{"formula": "VSnS4", "case": "two-dimensional structure, on the lattice of VSnSe4", "xc": "DFT (PBEsol)", "remark": "doubtful", "spin polarization near the Fermi level [%]": 63.00, "largest single-site spin moment (m_max) [Bohr magnetons]": 0.724}
{"formula": "WTe2", "sg": "Pmn21", "xc": "PBE+D3(BJ)", "longest Te bond length in the first coordination shell [Å]": 2.814}